* TiOs [R-3m]: DFT (PBEsol) C33 439.6 GPa, C44 155.5 GPa, isotropic Poisson ratio (VRH) 0.276, longitudinal sound speed in the polycrystalline material 5.780 km/s, shear sound speed (polycrystalline) 3.217 km/s, Debye temperature from elastic constants 439.1 K
* As2Li6O6SSe [R3, no. 146]: DFT (r2SCAN) calculated minimum direct band gap 2.713 eV
* AlPdTe4 [C2/m, no. 12]: PET-OMAD-S (machine-learned potential) Voigt–Reuss–Hill shear modulus 20.87 GPa, Young's modulus (Voigt–Reuss–Hill average) 55.72 GPa, isotropic Poisson ratio (VRH) 0.335, longitudinal sound speed in the polycrystalline material 3.443 km/s, shear sound speed (polycrystalline) 1.716 km/s, Debye temperature from elastic constants 195.7 K
* MgCdInBi [Pmmm], -2.4% uniaxial strain along [001], other dimensions held: vdW-DF-C09 (remark: doubtful: the differences between the cells may be largely numerical noise or rounding; without LO-TO splitting) top zone-centre optical mode 197 cm⁻¹
* CsIn2NaSi2 [P4mm, no. 99]: vdW-DF2 formation enthalpy 0.06 eV per atom
* DyMn2GeSi [I4mm]: PBEsol+DMFT largest long-lived d-shell local moment in the paramagnetic state 1.963 μB, maximum instantaneous local moment of a d shell 2.631 μB
* AgKTe [P-6m2, no. 187]: DFT (PBEsol) (remark: without LO-TO splitting) top zone-centre optical mode 153 cm⁻¹
* BrI [P2_1/c, no. 14]: r2SCAN+D3(BJ) (remark: doubtful: it relaxed to a cell whose proportions differ from the given one's by over 8%) formation enthalpy -0.39 eV per atom [measured: BrI (Cmc21): formation enthalpy = -0.0544 eV/atom (298 K)]
* Ti3NbCN3 [P4mm]: DFT (PBEsol) volume per atom 9.8 Å³/atom
* Ba4O3 [P-43m]: BEEF-vdW K0 31 GPa
* AlB2-type TaB2 [P6/mmm], -3% uniaxial strain along [11-20]: PET-MAD-S 1.6 (machine-learned potential) lowest zone-center optical phonon frequency (negative if imaginary) 405.3 cm⁻¹
* ordered Si0.5Ge0.5 [P-6m2, no. 187], +1.2% shear strain between [0001] and [11-20]: hybrid DFT (HSE06) nearest-neighbor distance averaged over all atoms 2.389 Å, smallest first-neighbour distance of germanium 2.395 Å, longest center-to-vertex distance in the Ge coordination polyhedron 2.476 Å
* HfSi [P6_3/mmc, no. 194]: DFT (LDA) electronic density of states near the Fermi level (within about 0.2 eV) 0.172 states/eV per atom
* Y3NiAl3Ge2 [P-62m]: DFT (LDA) (remark: doubtful: it includes the strain energy of another functional's geometry) formation enthalpy -0.83 eV per atom
* thortveitite (O7Sc2Si2) [C2/m, no. 12], +3% biaxial strain in the (100) plane, other dimensions held: DD-RSH-CAM calculated electronic band gap 8.48 eV
* BrClFr2I4K4 [Cm, no. 8]: DFT (r2SCAN) theoretical density 3.700 g cm⁻³, nearest-neighbor distance averaged over all atoms 3.467 Å, unit cell dimension a 26.62 Å, lattice parameter b 5.018 Å, unit-cell parameter c 8.714 Å, conventional-cell β 109.1 degrees